Computed values

We ran r2SCAN meta-GGA on C_i near the SiO2/4H-SiC(1-100) interface (1.1 Å into the amorphous SiO2 from interface 1, bonded to 1 C + 1 O at charge +2, bonded to 1 O + 2 Si at charge -2) (remark: one site in one model; one charge is only metastable; includes a wider rearrangement of the stack; the defect moves or rebonds away from this site; the same calculation in HSE06 missed its lab check) and found that its ε(-1/-2) − E_VBM, 4H-SiC is 2.96 eV.